{"compound": "zinc-blende boron phosphide", "space_group": "F-43m", "system": "C interstitial, charge state q = 0", "method": "DFT-r2SCAN", "on-site force constant of C (softest direction) [eV/Å²]": 3.2, "on-site force constant of C (intermediate direction) [eV/Å²]": 43.7, "on-site force constant of C (stiffest direction) [eV/Å²]": 48.2}